First-principles data

| Compound | Symmetry | System | Theory | Remark | Surface energy [J m-2] | experiment |
|---|---|---|---|---|---|---|
| tetragonal TiMoN(110) surface | I4_1md | 7.4 Å thick film | DFT-PBEsol | - | 2.99 | - |
| zinc-blende CdTe | F-43m | (110) surface, 11.5 Å film | DFT-PBE | - | 0.25 | - |
| beta-Sb2O3(001) surface | - | 5.4 Å thick film | PBEsol+D3(BJ) | doubtful: it includes the strain energy of another functional's geometry | 1.13 | - |
| alpha-cristobalite SiO2(001) surface | P4_12_12 | 10.3 Å thick film | DFT-PBE | doubtful: it includes the strain energy of another functional's geometry | 1.96 | SiO2 (phase not stated): mean surface energy 0.307 J/m² (silica) |
| tetragonal BiCuSeO(100) surface | P4/nmm | 9.7 Å thick film | LDA+U | doubtful: it includes the strain energy of another functional's geometry | 0.90 | - |
| FeB-type TiSi(001) surface | Pnma | 10.0 Å thick film | PET-OMat-S (machine-learned potential) | - | 2.31 | - |
| orthorhombic W2MoSi6(001) surface | C222 | 19.8 Å thick film | vdW-DF-C09 | doubtful: it includes the strain energy of another functional's geometry | 2.51 | - |
| tetragonal GeSiO4(110) surface | I4_1md | 6.5 Å thick film | DFT-PBEsol | - | 1.14 | - |
| orthorhombic FeBiI(100) surface | Pmn2_1 | 7.5 Å thick film | PET-OMat-S (machine-learned potential) | - | 0.46 | - |
| orthorhombic CoNiSi2(110) surface | Pmm2 | 4.4 Å thick film | PET-OMat-S (machine-learned potential) | - | 1.16 | - |
| orthorhombic Ta2WMo2(010) surface | Fmmm | 6.8 Å thick film | PET-OMat-S (machine-learned potential) | - | 2.71 | - |
| La2CoNi | R3m | (11-20) surface, 6.0 Å film | DFT-PBEsol | doubtful: it includes the strain energy of another functional's geometry | 1.38 | - |